Simulation summary

At the PBE+D3(BJ) level, ordered In0.5Ga0.5Se in P63mc, no. 186 shows a harmonic mean of the directional hole effective masses of 0.135 m_e. According to LDA, a sheet of As2S3 in P-1 (2 layers) has a harmonic mean of the directional hole effective masses of 0.921 m_e. At the LDA level, NaAlSSe in R3m (remark: doubtful) shows a harmonic mean of the directional hole effective masses of 0.459 m_e. At the LDA level, ordered Sn0.75Ge0.25I2 in R-3m, no. 166 shows a harmonic mean of the directional hole effective masses of 0.904 m_e, an isotropic shear modulus μ (Hill approximation) of 7.94 GPa, a Young's modulus E in the Hill approximation of 20.63 GPa, a stiffness matrix element C11 of 34.29 GPa, a stiffness matrix element C12 of 12.45 GPa and a stiffness matrix element C13 of 10.30 GPa.